Calculated properties

| compound | case | functional | remark | result |
|---|---|---|---|---|
| tetragonal (P42/nmc) HfO2 with Y on 6.25% of the cation sites, Si on 3.12% of the cation sites and compensating vacancies on 1.56% of the O sites | stress-free, one quasi-random Hf29Y2SiO63 cell | HSE06 on r²SCAN+rVV10 geometries | not checked against measurements | calculated band gap (counting any defect levels) 6.08 eV |
| monoclinic HfO2, space group P21/c, doped with erbium (18.8% of cation sites) and containing 4.69% compensating oxygen vacancies | fully relaxed, single Hf26Er6O61 SQS | HSE06 on r²SCAN+rVV10 geometries | not checked against measurements; 4f levels left out | calculated band gap (counting any defect levels) 5.37 eV |
| calcium- and tantalum-codoped wurtzite AlN, with 25% and 12.5% of cation sites occupied, respectively | fully relaxed, single Al30Ca12Ta6N48 SQS | HSE06 hybrid DFT | this method missed its lab check | calculated band gap (counting any defect levels) 2.95 eV |
| polar orthorhombic HfO2 whose cation sites are 3.12% La and 3.12% Al, with 1.56% of the O sites vacant to compensate | fully relaxed at zero stress, one Hf30LaAlO63 special quasirandom structure, uniform switching path that exchanges the polar and spacer layers | HSE06 on r²SCAN+rVV10 geometries | another path to the same state is lower | calculated band gap (at the transition state) 5.06 eV |
| tetragonal (P42/nmc) HfO2 with Sn on 3.12% of the cation sites | stress-free, one quasi-random Hf31SnO64 cell | HSE06 on r²SCAN+rVV10 geometries | not checked against measurements | calculated band gap (counting any defect levels) 5.97 eV |
| tetragonal Hf0.5Zr0.5O2:Si (P42/nmc, Si at 3.12% of cations) | fully relaxed, single Zr16Hf15SiO64 SQS | HSE06 hybrid DFT | not checked against measurements; the tetragonal cell is distorted, and is tetragonal only on average | calculated band gap (counting any defect levels) 5.80 eV |
| perovskite KNbO3 | (001) film at -1% biaxial strain, space group Cm | G0W0@PBEsol on r²SCAN+rVV10 geometries | not checked against measurements; functionals give different space groups | calculated band gap 3.45 eV |
| ZrO2 in the tetragonal P42/nmc phase | epitaxially strained to the (111) plane of the polar phase at -3% biaxial strain, in its own lowest-energy orientation | HSE06 on r²SCAN+rVV10 geometries | not checked against measurements; the tetragonal cell is distorted, and is tetragonal only on average | calculated band gap 5.86 eV |
| HfO2 (polar orthorhombic Pca2₁) doped with Sr on 3.12% of the cation sublattice and charge-balanced by vacancies on 1.56% of O sites | (001) growth plane, +2% biaxial strain, disorder represented by a single quasi-random Hf31SrO63 supercell | DFT-LDA | not checked against measurements | calculated band gap (counting any defect levels) 3.49 eV |
| polar orthorhombic (Pca21) Hf0.5Zr0.5O2 with Ge on 9.38% of the cation sites | stress-free, one quasi-random Zr15Hf14Ge3O64 cell, uniform polarization reversal with the polar and spacer layers swapping roles | HSE06 on r²SCAN+rVV10 geometries | the band's highest image may be no saddle; another path to the same state is lower | calculated band gap (at the transition state) 5.80 eV |
| Be-doped wurtzite ZnO with Be on 25% of cation sites | (0001) growth plane, +3% biaxial strain, disorder represented by a single quasi-random Zn36Be12O48 supercell | DFT-LDA | the same calculation in HSE06 missed its lab check | calculated band gap (counting any defect levels) 1.68 eV |
| polar Pca2₁ phase of ZrO2 with 3.12 cat.% Ge | σ = 0, Zr31GeO64 SQS (one configuration), lowest path found for P reversal of 32 f.u., no constraint on the path | HSE06 on r²SCAN+rVV10 geometries | - | calculated band gap (at the transition state) 5.71 eV |
| polar orthorhombic ZrO2 (space group Pca2_1) with 6.25% of the cations replaced by Sc and 6.25% by V | fully relaxed, single Zr28Sc2V2O64 SQS | HSE06 hybrid DFT | not checked against measurements; the polar phase is strongly distorted | calculated band gap (counting any defect levels) 3.66 eV |
| beryllium- and hafnium-codoped wurtzite AlN, with 16.7% and 16.7% of cation sites occupied, respectively | fully relaxed, single Al32Be8Hf8N48 SQS | r2SCAN meta-GGA | the same calculation in HSE06 missed its lab check | calculated band gap (counting any defect levels) 2.94 eV |
| three-layer WSe2/MoSe2/WSe2 van der Waals heterostructure with the bottom-to-top stacking sequence AbA BaB AbA | stacking listed bottom to top, anions in uppercase, layers strained to a common in-plane lattice constant | DFT-LDA | not checked against measurements | calculated band gap 0.99 eV |
| polar Pca2₁ phase of HfO2 with 6.25 cat.% Ti | (001) growth plane, +1% biaxial strain, disorder represented by a single quasi-random Hf30Ti2O64 supercell | DFT (PBEsol) | not checked against measurements | calculated band gap (counting any defect levels) 3.00 eV |